{"formula": "Pt2FeTi", "sg": "I4/mmm", "xc": "DFT-PBEsol", "density of states within about 0.2 eV of the Fermi level [states/eV per atom]": 0.605, "mean Fermi velocity [10⁵ m/s]": 4.129, "spin polarisation near the Fermi level [%]": -30.91, "shear modulus (Hill average) [GPa]": 121.9, "Young's modulus (Hill average) [GPa]": 311.2, "elastic constant C11 [GPa]": 333.7}
{"formula": "BaIrIn2", "sg": "R3m", "case": "Ge substituting for In (site 2 of 2), 1 in 16", "xc": "DFT-HSE06", "substitution energy [eV]": -0.13}
{"formula": "Ru5Zr4Sc", "sg": "P4/mmm", "xc": "DFT-PBEsol", "volume [Å³ per atom]": 16.7}
{"formula": "Cu2LiCsBr4", "sg": "I222", "xc": "r²SCAN+D3(BJ)", "remark": "doubtful: it includes the strain energy of another functional's geometry", "formation energy [eV per atom]": -1.21}
{"formula": "MgVN2", "sg": "R-3m", "case": "(10-10) surface, 5.0 Å film", "xc": "DFT-r2SCAN", "density of states within about 0.2 eV of the Fermi level [states/eV per atom]": 0.170, "spin polarisation near the Fermi level [%]": 34.01, "largest spin moment on one atom [μB]": 1.012}
{"formula": "fluorite-type platinum dialuminide", "sg": "Fm-3m", "case": "(3 1 1) facet, 10.7 Å thin film", "xc": "DFT-r2SCAN", "remark": "doubtful", "density of states within about 0.2 eV of the Fermi level [states/eV per atom]": 0.476}
{"formula": "Mn2BaGe2", "sg": "I4/mmm", "case": "K_{Ba} center, 1 out of 5", "xc": "DFT-PBEsol", "lattice constant a [Å]": 4.023, "lattice constant c [Å]": 12.46, "mean distance from the doped site to its 8 nearest neighbours [Å]": 3.374, "change in volume per atom [%]": 0.058}
{"formula": "ZnCd2MgTe4", "sg": "P-42m", "xc": "DFT-HSE06", "formation energy [eV per atom]": -0.70}
{"formula": "Ti3Rh", "sg": "Cmcm", "case": "(001) surface, 8.8 Å film", "xc": "DFT-PBEsol", "density of states within about 0.2 eV of the Fermi level [states/eV per atom]": 1.282}
{"formula": "CeMnNi4", "sg": "F-43m", "case": "Ba substituting for Ce, 1 in 4", "xc": "DFT-r2SCAN", "density of states within about 0.4 eV of the Fermi level [states/eV per atom]": 0.783, "spin polarisation near the Fermi level [%]": -48.80, "net spin moment of the cell [μB]": 21.34, "largest spin moment on one atom [μB]": 4.082}
{"formula": "Ca3PdIn3Ge2", "sg": "P-62m", "case": "(10-10) surface, 12.6 Å film", "xc": "optB88-vdW", "density of states within about 0.2 eV of the Fermi level [states/eV per atom]": 0.517}
{"formula": "Zn8Ir4Ca", "sg": "I4/mmm", "xc": "DFT-r2SCAN", "density of states within about 0.4 eV of the Fermi level [states/eV per atom]": 0.354}
{"formula": "TiPdNiSn", "sg": "F-43m", "case": "neutral Pd vacancy, 32-atom cell, from the pure elements", "xc": "MACE-MPA-0 (machine-learned potential)", "formation energy [eV]": 0.82}
{"formula": "BiSc6O12", "sg": "R-3", "case": "Bi_{i}[0] center, 38-atom supercell", "xc": "DFT-r2SCAN", "remark": "doubtful: the average over energy may be far from the value at the Fermi level itself, and can even change the other way", "density of states within about 0.4 eV of the Fermi level [states/eV per atom]": 0.070}
{"formula": "Al3ZnPd4La2", "sg": "C222", "xc": "DFT-HSE06", "remark": "doubtful: it relaxed to a cell whose proportions differ from the given one's by over 8%", "density of states within about 0.4 eV of the Fermi level [states/eV per atom]": 0.462}
{"formula": "AgCoRu2", "sg": "P3m1", "xc": "MACE-MPA-0 (machine-learned potential)", "formation energy [eV per atom]": 0.29}
{"formula": "PtSrBaGe", "sg": "R3m", "case": "(11-20) facet, 8.8 Å thin film", "xc": "r²SCAN+SOC", "density of states within about 0.2 eV of the Fermi level [states/eV per atom]": 0.899}
{"formula": "CuAg2", "sg": "P4/nmm", "case": "Pd_{Ag} center (13-fold site), 1 out of 16", "xc": "DFT-PBEsol", "substitution energy [eV]": -0.38}
{"formula": "Sc2NbSi2", "sg": "P4/mbm", "case": "Hf substituting for Sc, 1 in 12", "xc": "DFT-r2SCAN", "density of states within about 0.4 eV of the Fermi level [states/eV per atom]": 0.723}
{"formula": "YAgS2", "sg": "P-421m", "case": "(001) surface, 4.1 Å film", "xc": "DFT-PBEsol", "ionization energy [eV]": 6.08}
{"formula": "V3Ag2S6Se", "sg": "P31m", "xc": "DFT-r2SCAN", "lattice constant a [Å]": 5.517, "lattice constant c [Å]": 7.847}
{"formula": "VNb3B4", "sg": "Pc", "xc": "DFT-PBEsol", "volume [Å³ per atom]": 10.7}
{"formula": "Al8Cu", "sg": "I4/mmm", "case": "(1 1 0) facet, 11.9 Å thin film", "xc": "rev-vdW-DF2", "remark": "doubtful: it includes the strain energy of another functional's geometry", "surface energy [J/m²]": 1.03}
{"formula": "ordered MoSe1.5Te0.5", "sg": "Pm", "xc": "rVV10", "density of states within about 0.4 eV of the Fermi level [states/eV per atom]": 0.341}
{"formula": "Zn3Mg2S4Te", "sg": "Cm", "case": "V_{Mg}[0] center (3-fold site), 30-atom cell, μi = μi(pure element)", "xc": "N12", "remark": "doubtful: it includes the strain energy of another functional's geometry", "formation energy [eV]": 3.81}
{"formula": "NaCsSe", "sg": "P4/nmm", "case": "Hg_{Na} center, 1 out of 8", "xc": "MS-B86bl", "remark": "doubtful: it includes the strain energy of another functional's geometry", "substitution energy [eV]": 1.93}
{"formula": "NpAsS", "sg": "P4/nmm", "xc": "DFT-r2SCAN", "formation energy [eV per atom]": -1.62}
{"formula": "Bi3SbTe6", "sg": "P21/m", "xc": "DFT (LDA)", "calculated band gap [eV]": 0.45}
{"formula": "4H-zinc sulfide", "sg": "P63mc", "case": "Ru_{Zn} center (site 2 of 2), 1 out of 16", "xc": "DFT-HSE06", "calculated widest gap near the Fermi level [eV]": 0.942, "calculated gap between filled and empty levels [eV]": 0.000, "net spin moment of the cell [μB]": 2, "largest spin moment on one atom [μB]": 1.537, "expt.": "undoped ZnS (4H, P63mc): band gap = 3.85 eV"}
{"formula": "Co3Pt4Cu", "sg": "P4/mmm", "case": "(110) surface, 9.5 Å film", "xc": "DFT-HSE06", "remark": "doubtful: the cells may be in different spin or electronic states, so their differences needn't come from the stated change", "magnetic moment [μB per atom]": 1.05}
{"formula": "CoNi2B", "sg": "Cmcm", "case": "(110) surface, 7.8 Å film", "xc": "DFT-r2SCAN", "magnetic moment [μB per atom]": 0.50}
{"formula": "Zr2Hf2C", "sg": "C2/m", "xc": "DFT-HSE06", "density of states within about 0.4 eV of the Fermi level [states/eV per atom]": 0.540}